Computed values

Task: estimate the HSE06 without dispersion (on r²SCAN+rVV10's structures) result for Sb(BF₄)F₄ (space group Cmcm) (scheme: MBD-FI, parts: molecules).
Answer: lattice energy E_latt at the HSE06 level with no dispersion term -14.7 kJ/mol